Computed values

tetragonal VCs2Cl6 [I4/mmm, tetragonal]
functional: r²SCAN+U+rVV10
site-averaged V spin moment (incl. induced contributions): 1 μB